DFT results

Within the Bethe-Salpeter equation (on r2SCAN's bands), Sb2O2(SO4) [P2_12_12] is found to have a BSE binding energy of the lowest singlet exciton of 0.825 eV, a first bright exciton energy above S1 of 0.000 meV, an E(first non-dark singlet) − E(S1) of 0.000 meV, a total oscillator strength per unit volume of the lowest-energy bright exciton of 1.81 per nm³, a first bright exciton's oscillator strength in its most strongly absorbed polarisation of 5.4 per nm³ and an exciton singlet–triplet splitting of 705.1 meV.
Within the Bethe-Salpeter equation (on r2SCAN's bands), potassium digermanate [Cc] (gap: G0W0) is found to have a BSE binding energy of the lowest singlet exciton of 0.999 eV, a first bright exciton energy above S1 of 0.000 meV, an E(first non-dark singlet) − E(S1) of 0.000 meV, a total oscillator strength per unit volume of the lowest-energy bright exciton of 0.19 per nm³, a first bright exciton's oscillator strength in its most strongly absorbed polarisation of 0.6 per nm³ and an exciton singlet–triplet splitting of 189.2 meV.
K2CuCl3 [Pnma] was studied in the Bethe-Salpeter equation (on r2SCAN's bands), where its BSE binding energy of the lowest singlet exciton equals 1.145 eV, its first bright exciton energy above S1 equals 5 meV, its E(first non-dark singlet) − E(S1) equals 5 meV, its total oscillator strength per unit volume of the lowest-energy bright exciton equals 0.48 per nm³, its first bright exciton's oscillator strength in its most strongly absorbed polarisation equals 1.4 per nm³ and its exciton singlet–triplet splitting equals 284.8 meV.
Sr2AtBrF2 [P4mm] was studied in the Bethe-Salpeter equation (on r2SCAN's bands), where its BSE binding energy of the lowest singlet exciton equals 0.393 eV, its first bright exciton energy above S1 equals 0.000 meV, its total oscillator strength per unit volume of the lowest-energy bright exciton equals 1.82 per nm³ and its first bright exciton's oscillator strength in its most strongly absorbed polarisation equals 2.7 per nm³.
CdBrCl [R3m] was studied in the Bethe-Salpeter equation (on r2SCAN's bands), where its BSE binding energy of the lowest singlet exciton equals 0.440 eV, its first bright exciton energy above S1 equals 0.000 meV, its total oscillator strength per unit volume of the lowest-energy bright exciton equals 1.23 per nm³ and its exciton singlet–triplet splitting equals 89.7 meV.
Within the Bethe-Salpeter equation (on r2SCAN's bands), dilithium metasilicate [Cmc2_1] (gap: G0W0) is found to have a BSE binding energy of the lowest singlet exciton of 1.239 eV, a first bright exciton energy above S1 of 0.000 meV, an E(first non-dark singlet) − E(S1) of 0.000 meV, a total oscillator strength per unit volume of the lowest-energy bright exciton of 0.57 per nm³, a first bright exciton's oscillator strength in its most strongly absorbed polarisation of 1.7 per nm³ and an exciton singlet–triplet splitting of 237.7 meV.
Within the Bethe-Salpeter equation (on r2SCAN's bands), Rb2H(OH) [Cm] is found to have a BSE binding energy of the lowest singlet exciton of 1.239 eV, a first bright exciton energy above S1 of 0.000 meV, an E(first non-dark singlet) − E(S1) of 0.000 meV, a total oscillator strength per unit volume of the lowest-energy bright exciton of 2.07 per nm³, a first bright exciton's oscillator strength in its most strongly absorbed polarisation of 6.2 per nm³ and an exciton singlet–triplet splitting of 462.4 meV.
Ba2Ti2SiO8 [Pc] (gap: HSE06) was studied in the Bethe-Salpeter equation (on r2SCAN's bands), where its BSE binding energy of the lowest singlet exciton equals 1.770 eV, its first bright exciton energy above S1 equals 332 meV, its E(first non-dark singlet) − E(S1) equals 0.000 meV, its total oscillator strength per unit volume of the lowest-energy bright exciton equals 0.40 per nm³, its first bright exciton's oscillator strength in its most strongly absorbed polarisation equals 1.2 per nm³ and its exciton singlet–triplet splitting equals 110.3 meV.